Formula & Symmetry & System & Theory & Mean nearest-neighbour distance [Å] & Mean distance between the bromine site and the 5 closest atoms [Å] \\
\hline
C12H10Br2ZnN2O4 & P-1 & on the lattice of C12H10Cl2ZnN2O4 & HSE06+D3 & 1.261 & 2.611 \\